Computed values

r2SCAN+rVV10 predicts that a freestanding (100)-oriented antipolar Pbca ZrO2 thin film with a thickness of 6 cation layers (indexed on a 10.1 × 5.3 × 5.1 Å cell, with 2 H2O taken up on each face per 27 Å² cell) (remark: not checked against measurements) has a surface relaxation of the metal-layer spacing d_1,2 compared with the bulk crystal (first layer outermost, mean of both surfaces) of -0.1 %, a surface relaxation of the metal-layer spacing d_2,3 compared with the bulk crystal (first layer outermost, mean of both surfaces) of -0.1 % and a surface relaxation of the metal-layer spacing d_3,4 compared with the bulk crystal (first layer outermost, mean of both surfaces) of 0.1 %.

r2SCAN+rVV10 gives a Pca2_1 HfO2 (011) slab in vacuum (16 cation layers) (polar axis c, bare, faces named by its polarization as cut) (remark: this method missed its lab check; the film left that phase as it relaxed, and what it became depends on the search; the phase may yet survive in DFT; a lower form may have been missed) an interlayer relaxation between cation layers 1 and 2 relative to the bulk (numbered from the positive polar surface) of -36.3 %, an interlayer relaxation between cation layers 2 and 3 relative to the bulk (numbered from the positive polar surface) of 40.1 %, an interlayer relaxation between cation layers 3 and 4 relative to the bulk (numbered from the positive polar surface) of -27.9 %, an interlayer relaxation between cation layers 4 and 5 relative to the bulk (numbered from the positive polar surface) of 33.3 %, an interlayer relaxation between cation layers 5 and 6 relative to the bulk (numbered from the positive polar surface) of -24.9 % and an interlayer relaxation between cation layers 6 and 7 relative to the bulk (numbered from the positive polar surface) of 31.2 %.

r2SCAN+rVV10 gives a T-phase (P42/nmc) Hf0.5Zr0.5O2 (112) film with 8 layers of metal ions and vacuum on both sides (indexed on a 3.6 × 3.6 × 5.2 Å cell, Hf and Zr in alternate planes, 1×2 cell, bare) (remark: this method missed its lab check; the film left that phase as it relaxed, and what it became depends on the search) a surface relaxation of the metal-layer spacing d_1,2 compared with the bulk crystal (first layer outermost, mean of both surfaces) of -28.1 %, a surface relaxation of the metal-layer spacing d_2,3 compared with the bulk crystal (first layer outermost, mean of both surfaces) of 22.9 %, a surface relaxation of the metal-layer spacing d_3,4 compared with the bulk crystal (first layer outermost, mean of both surfaces) of -17.6 % and a surface relaxation of the metal-layer spacing d_4,5 compared with the bulk crystal (first layer outermost, mean of both surfaces) of 17.6 %.